DFT results

| crystal | symmetry | case | functional | remark | E_f [eV] |
|---|---|---|---|---|---|
| Hf2GeAs3 | #115 | neutral point defect Ge_As (8-fold site), 24-site supercell, all Δμ = 0 relative to the elemental phases | OFR2 | doubtful: it includes the strain energy of another functional's geometry | 0.34 |
| Fe4Nb5Si4 | #87 | neutral point defect Nb_Si, 26-site supercell, all Δμ = 0 relative to the elemental phases | DFT-LDA | doubtful: it includes the strain energy of another functional's geometry | 4.09 |
| ordered ReSe0.5Te1.5 | #2 | neutral point defect Re_i, 36-site supercell, all Δμ = 0 relative to the elemental phases | hybrid DFT (HSE06) | doubtful: it includes the strain energy of another functional's geometry | 4.68 |
| CsLiCd3O4 | Cm | neutral O vacancy (site 3 of 4), 27-atom cell, from the pure elements | DFT (r2SCAN) | - | 3.28 |